Simulation summary

Formula & Space group & System & Functional & Remark & Result & lab value \\
\hline
(100)-oriented Bi3La surface & I4/mmm & 11.8 Å thick film & r2SCAN+SOC & - & density of electronic states g(E) within roughly 0.2 eV on either side of the Fermi level 0.566 states/eV per atom & - \\
CuZrSiAs & P4/nmm & - & r2SCAN meta-GGA & - & calculated Eg 0.00 eV & - \\
(101)-oriented Ag2RhMg3 surface & P4/mmm & 9.1 Å thick film & DFT (PBEsol) & - & γ_surf 1.38 J/m^2 & - \\
Al3Ga2In3As8 & Cm & zinc atom occupying a gallium lattice site (Zn_{Ga}) (site 1 of 2), 1 of 6 replaced & OFR2 & doubtful: it includes the strain energy of another functional's geometry & ΔE_sub 0.72 eV & - \\
(010)-oriented Ga2SeTe2 surface & Cc & 7.0 Å thick film & r2SCAN meta-GGA & - & γ_surf 0.50 J/m^2 & - \\
PtSnZrS6 & Cm & nanosheet, number of layers: 1 & rVV10 & - & CBM depth below vacuum 5.34 eV & - \\
SnTi2Pb3O9 & Pmm2 & sulfur atom occupying an oxygen lattice site (S_{O}) (site 6 of 6), 1 of 18 replaced & HSE06 hybrid DFT & - & calculated widest band gap in the vicinity of the Fermi level 2.392 eV; calculated HOMO-LUMO energy gap ΔEHL 2.392 eV & - \\
Ni2AgCu5 & Pmm2 & (110) surface, 6.2 Å film & HSE06 hybrid DFT & - & calculated Eg 0.00 eV & - \\
IrB3 & P-6m2 & neutral iridium-site vacancy (V_{Ir}), in the iridium-rich limit, using a cell of 72 atoms & DFT (PBEsol) & doubtful & formation enthalpy 0.35 eV & - \\
K2WCl4Br2 & I4/m & neutral Cl vacancy, 36-atom cell & r2SCAN meta-GGA & doubtful: a missing or small moment may come from starting with too little spin, or none & density of electronic states g(E) within roughly 0.4 eV on either side of the Fermi level 0.788 states/eV per atom & - \\
Ga2AgAu4La & R-3m & - & PET-OMAD-S (machine-learned potential) & - & bulk modulus 96 GPa & - \\
Ge5Si7 & P2 & neutral germanium self-interstitial (Ge_{i}), in the germanium-rich limit, using a cell of 48 atoms & AM05 & doubtful: it includes the strain energy of another functional's geometry & formation enthalpy 3.39 eV & - \\
(001)-oriented Co2Cr surface & Cmcm & 3.9 Å thick film & r2SCAN meta-GGA & doubtful & γ_surf 2.32 J/m^2 & - \\
(11-20)-oriented CrCdTlCl6 surface & P312 & 13.0 Å thick film & r2SCAN+rVV10 & - & net magnetic moment μ 0.33 Bohr magnetons per atom & - \\
AgLaFr2Br6 & Fm-3m & selenium atom occupying a bromine lattice site (Se_{Br}), 1 of 18 replaced & r2SCAN+D3(BJ)-ATM & - & ΔE_sub 2.73 eV & - \\
NiMgSi3 & C2/m & aluminum atom occupying a nickel lattice site (Al_{Ni}), 1 of 10 replaced & DFT (PBEsol) & - & density of electronic states g(E) within roughly 0.4 eV on either side of the Fermi level 0.263 states/eV per atom & - \\
Sc4As3S & Cmmm & - & r2SCAN+SOC & - & density of electronic states g(E) within roughly 0.4 eV on either side of the Fermi level 0.254 states/eV per atom & - \\
Ti2Mn3Si & P63/mmc & - & BLYP & - & density of electronic states g(E) within roughly 0.4 eV on either side of the Fermi level 1.148 states/eV per atom & - \\
Zn5S2SeTe2 & Cm & - & DFT-LDA & doubtful & mh* (harmonic average over directions) 0.226 m₀ & - \\
CrTiHf2N4 & I-4m2 & - & HSE06 hybrid DFT & - & density of electronic states g(E) within roughly 0.4 eV on either side of the Fermi level 0.266 states/eV per atom; spin polarization near the Fermi level 16.84 %; largest on-site spin moment 2.991 Bohr magnetons & - \\
RhPd2In4 & I4/mmm & - & SOGGA & - & density of electronic states g(E) within roughly 0.4 eV on either side of the Fermi level 0.490 states/eV per atom & - \\
SnNbTa & I4mm & neutral tantalum-site vacancy (V_{Ta}), calculated in a cell of 27 atoms & r2SCAN meta-GGA & - & density of electronic states g(E) within roughly 0.4 eV on either side of the Fermi level 0.540 states/eV per atom & - \\
PoGa2Se4 & I4/m & - & DFT (PBEsol) & - & cell volume per atom 25.8 Å³ per atom & - \\
(101)-oriented rutile SnO2 surface & P4_2/mnm & 8.0 Å thick film & HSE12 & - & calculated Eg 2.71 eV & bulk SnO2 (tetragonal, P42/mnm): band gap = 3.6 eV \\